First-principles data

With HSE06, we obtain for the V(O)–S(O) pair in zincite (ZnO) (charge +1, spin 1/2, about Cs symmetry, nucleus: O with 4 Zn at 1.94 to 1.99 Å, 4.73 Å from the atom with the most spin, mean of 2 alike) (remark: this charge is never the stable one) an isotropic ¹⁷O hyperfine coupling a of -15.2 MHz, an axial ¹⁷O hyperfine coupling b (A∥ = a + 2b) of -3.59 MHz, a quadrupole coupling eQVzz/h of ¹⁷O of -0.84 MHz, a field-gradient asymmetry η of 0.62, a net spin on the atom (in its Voronoi cell) of 0.022 electrons and a net s spin on the atom (in its PAW sphere) of 0.002 electrons. With rev-vdW-DF2, we obtain for WF6 on Si-terminated tetragonal WSi2(112) with 7.2 preadsorbed H atoms per nm² (supercell area of 1.24 nm²) (remark: this method missed its lab check on clean surfaces; the layer rearranges into a higher form than its reference, and a lower one may exist) an adsorption energy (negative if bound) of -0.68 eV and a change in adsorption energy from the clean surface (positive if weaker) of 0.29 eV. With PBEsol, we obtain for polar orthorhombic (Pca21) Hf0.5Zr0.5O2 with Zn on 3.12% of the cation sites and compensating vacancies on 1.56% of the O sites ((111) film under 0% biaxial strain, one quasirandom Zr16Hf15ZnO63 supercell, lowest of the unconstrained polarization-reversal paths found, 32 f.u. reversed) (remark: not checked against measurements) a switching barrier of 37.2 meV per formula unit. Calculations on the point defect Li(Mg) in rock-salt MgO (charge +1, spin 1, about Cs symmetry, nucleus: O with 5 Mg at 2.12 to 2.23 Å and 1 Li at 2.31 Å, with the most spin, mean of 2 alike) with PBEsol on HSE06 geometries (remark: HSE06, which gave the structure, may spread the hole too far) yield an isotropic ¹⁷O hyperfine coupling a of -7.26 MHz, an axial ¹⁷O hyperfine coupling b (A∥ = a + 2b) of -21.1 MHz, a quadrupole coupling eQVzz/h of ¹⁷O of -4.99 MHz and a net spin on the atom (in its Voronoi cell) of 0.356 electrons.